| Formula | Space group | Case | Functional | Bader charge of one Al atom 1.6 Å from the defect center [e] | Bader charge of one Al atom 2.2 Å from the defect center [e] | Average net Bader charge of 2 aluminum atoms at a distance of 2.3 Å from the defect centre [e] | Bader charge of one Al atom 2.4 Å from the defect center [e] | Bader charge of one O atom 2.4 Å from the defect center [e] | Bader charge of one O atom 2.5 Å from the defect center [e] |
|---|---|---|---|---|---|---|---|---|---|
| alpha-Al2O3 | R-3c | C on O's site next to N on O's site, charge -1 | r2SCAN | 2.47 | 2.50 | 2.48 | 2.46 | -1.67 | -1.68 |